Simulation summary

Crystal	System	Method	Remark	r(Si–Cl) (newly formed bond, product) [Å]	r(Ge–Cl) (newly formed bond, product) [Å]
(2×1)-reconstructed Si0.5Ge0.5(100) surface with each dimer atom terminated by one chlorine atom	etch step (*GeCl)(*Si)2SiCl + Cl2(g) → (*Si)2SiCl2 + *GeCl2 (Cl2 breaking the Si-Ge dimer bond), reacting Si initially bonded to Cl (2.05 Å), Si (2.34 Å), Si (2.36 Å) and Ge (2.47 Å), breaking the 2.47 Å bond, cell area 1.22 nm²	r²SCAN+rVV10	one random arrangement of the alloy	2.09	2.23